First-principles data

With HSE06, we obtain for KNaLaBiO₅ (space group #129) a calculated band gap Eg of 2.75 eV.
Calculations on SrNiSn (space group C2/m) with HSE06 yield a calculated band gap Eg of 0.00 eV.